DFT-HSE06 run on InRhF6 in R-3 finished: incompressibility = 30 GPa